First-principles data

bare W(110) versus amorphous SiO2 with 4.1 OH per nm², initial uptake of tricarbonyl(trimethylenemethane)ruthenium after the inhibitor aniline (100 Pa; a full layer wherever it stays), precursor at 10 Pa by transition-state theory on rev-vdW-DF2//r2SCAN+rVV10 (no better than guessing on published processes) (remark: this method missed its lab check on sticking probabilities; first steps on ideal surfaces, not a film's selectivity; one patch of a glass that a learned potential made; the limits are for a further step that takes 1 s or no time; the reference surface relaxed to a lower form; the slab has a lower form; this approach missed its lab check on selectivity; uptake on W(110) may be too high) -> lower limit of log10 of the uptake-rate ratio W(110)/SiO2 at 250 °C 7.9, lower limit of log10 of the uptake-rate ratio W(110)/SiO2 at 350 °C 7.5, upper bound on log10 of the uptake-rate ratio, W(110) to SiO2, at 250 °C 10.3, upper bound on log10 of the uptake-rate ratio, W(110) to SiO2, at 350 °C 11.6
amorphous gallium zinc oxide with an atomic Ga:Zn ratio of 2:1, O atom (bonded to 2 Ga and 1 Zn at 1.88 to 2.13 Å), defect-free quenched configuration #1 by HSE06 on r2SCAN geometries (remark: such values missed their lab check; a learned potential made the glass) -> nuclear quadrupole coupling constant C_Q of ¹⁷O -4.00 MHz